Calculated properties

crystal & space group & functional & calculated excess of the least direct gap over the band gap in mBJ [eV] \\
\hline
GaHfSe$_{3}$ & #156 & mBJ & 0.94 \\
CsInBr$_{3}$ & #87 & mBJ & 0.51 \\
LaAsP$_{4}$ & #2 & mBJ & 0.61 \\
ordered Ba$_{0.5}$Sr$_{0.5}$PSe$_{3}$ & #4 & mBJ & 0.01 \\
Tl$_{3}$BaBr$_{5}$ & #19 & mBJ & 0.03 \\
CsLuHf$_{2}$O$_{6}$ & #71 & mBJ & 0.04 \\
TlBa$_{2}$TaO$_{6}$ & #225 & mBJ & 0.13 \\
RbTlO2 & R-3m & mBJ & 0.11 \\